First-principles data

compound, symmetry, system, functional, remark, work function [eV]
MgLaNiAl, -, "(110) film, about 8 Å thick (on the ordered crystal's own axes)", N12-SX, -, 3.91
NbMn4P2(001) surface, P42/mnm, t_film = 9.0 Å, PBEsol, -, 4.56
W2Mo8Cr, C2/m, "(100) surface, 22.9 Å film", PBEsol, -, 4.35
MgPdGa, Pnma, "(010) surface, 8.3 Å film", GAM, -, 3.97
Mo3RuCo2Si3, P3m1, "(11-20) surface, 5.9 Å film", r²SCAN+rVV10, -, 4.47
RhCo4Pt3, C2/m, "(010) surface, 5.3 Å film", PBEsol, -, 4.97
VSn2(101) surface, I4/mcm, t_film = 10.3 Å, HSE06, -, 4.23
Mg4Rh2SnGe(11-20) surface, P-6m2, t_film = 8.8 Å, PBEsol, -, 4.16
Hf5Te4, I4/m, "(101) surface, 14.1 Å film", HSEsol, -, 3.73
V5Pd7(100) surface, C2/m, t_film = 12.2 Å, LDA, -, 4.57
CoTi2S4(001) surface, C2/m, t_film = 5.1 Å, PBEsol, -, 5.01
TaNiCu(11-20) surface, P-6m2, t_film = 10.3 Å, LDA, -, 5.07
Ta4Mo, -, "(100) thin film, ~11 Å thick ({210} of the parent cubic lattice)", HSE06, -, 4.03
Mg5Y(10-10) surface, R32, t_film = 6.4 Å, r2SCAN, -, 3.66
Ta3W2Mo3(100) surface, Immm, t_film = 8.0 Å, BEEF-vdW, -, 4.28
CaZn2GaAl, I-4m2, "(100) surface, 10.1 Å film", r2SCAN, -, 3.96
TaIr(101) surface, I41/amd, t_film = 10.6 Å, LDA, -, 5.16
CrB-type YGe, Cmcm, "(100) surface, 4.2 Å film", PBEsol+D3(BJ), -, 3.71
Ta5Co, Cmmm, "(010) surface, 19.9 Å film", HSE06, -, 4.75
LaScPd2Ga2, -, "(10-10) film, about 12 Å thick, with In for the outermost Ga", PBEsol, -, 4.37
Sb2Te5, -, "neutral Sb vacancy in a sheet, 35-atom cell", HSE06, -, 4.27
Ti3MoCo2, -, "(101) thin film, thickness ≈ 9 Å, indexed as {310} in the underlying cubic cell, Ru substituted for the outermost Co", PBEsol, -, 4.09
Au2Ag(100) surface, Cmcm, t_film = 8.2 Å, HSE06, doubtful, 4.49
Zr4AuGe(101) surface, P4/mcc, t_film = 8.4 Å, SCAN+rVV10, -, 3.77
TaWMoSe6, Cm, "atomically thin sheet, number of layers: 2", LDA, -, 5.64
Ti2NiAu, P4mm, "(110) surface, 4.5 Å film", PBEsol, -, 4.31
Mo2CoNiSi2(11-20) surface, R3m, t_film = 7.7 Å, HSE12s, -, 4.50
Zr2TiN2(001) surface, C2/m, t_film = 11.3 Å, r²SCAN+D3(BJ), -, 3.07
Fe2PtNi(10-10) surface, R-3m, t_film = 6.0 Å, PBEsol, -, 4.86
LuCuAl(10-10) surface, P-62m, t_film = 18.1 Å, r²SCAN+SOC, -, 3.49
YScAg4(100) surface, Cmmm, t_film = 10.2 Å, PBEsol, -, 3.85
USb(001) surface, Fm-3m, t_film = 12.2 Å, PBEsol, -, 4.18